1. beta-Mn2V2O7 [C2/m], (110) surface, 5.1 Å film: r2SCAN meta-GGA magnetic moment 0.91 μB per atom
2. monoclinic Ni3Sn4 [C2/m], (001) slab, 15.0 Å film: DFT (PBEsol) mean distance to the nearest neighbour 2.548 Å, distance between the film's outermost nuclei 13.13 Å, shortest distance between two atoms 2.461 Å
3. rhombohedral SnZnSe2 [R3m], bromine incorporated on the selenium sublattice (Br(Se)) (next to 3 Sn), 1 in 14: PBE+D3(BJ) substitution energy 0.55 eV
4. monoclinic Hf3Zr2N5 [C2/m]: PW91 density of states within about 0.4 eV of the Fermi level 0.310 states/eV per atom
5. cubic Si (silicon) [Ia-3], neutral interstitial silicon (Si(i)), 32-atom cell: DFT (PBE) largest shift of a host atom 0.759 Å
6. monoclinic TaW6 [C2/m], (001) slab, 7.0 Å film: DFT (PBEsol) work function 4.14 eV
7. rhombohedral HfZrRu2Sb2 [R3m]: PET-OMAD-S (machine-learned potential) lowest optical phonon at the zone centre (negative if imaginary) 62.34 cm⁻¹
8. trigonal WNb2 [P-3m1], neutral tungsten antisite on the niobium site (W(Nb)), under +1% of biaxial strain in the (0001) plane ({111} on the underlying cubic axes), 27-atom cell, W-rich: r2SCAN meta-GGA (remark: doubtful: it includes the strain energy of another functional's geometry) formation energy -0.05 eV
9. monoclinic zirconia [P21/c], (001) slab, 7.8 Å film: PBE0@PBE ionization energy 8.75 eV
10. HfSi3O8 [P2/m], N substituting for O (site 2 of 4), 12.5% N: HSE06 hybrid DFT (remark: doubtful) computed widest gap near the Fermi level 1.000 eV
11. AuBr (gold(I) bromide), iodine incorporated on the bromine sublattice (I(Br)) in a sheet, 1 in 18: HSE06 hybrid DFT computed widest gap near the Fermi level 3.080 eV, computed gap between filled and empty levels 3.080 eV
12. LaLuO3 [P21/m]: r2SCAN meta-GGA lattice constant a 5.853 Å, lattice constant b 3.738 Å, lattice constant c 6.632 Å, density 8.284 g/cm³, mean distance to the nearest neighbour 2.252 Å, β of the conventional cell 90.96 °
13. SnGe2Si [I212121]: r2SCAN meta-GGA volume 24.8 Å³ per atom
14. cubic Si4GeC3 [P-43m], hydrogen incorporated on the carbon sublattice (H(C)), 1 in 12: DFT (PBEsol) substitution energy -1.27 eV
15. rhombohedral Y3In2N5 [R-3m], (11-20) slab, 5.2 Å film: r2SCAN meta-GGA ionization energy 3.48 eV
16. SrPd2As2 [I4/mmm]: SevenNet-0 (machine-learned potential) formation energy -0.79 eV per atom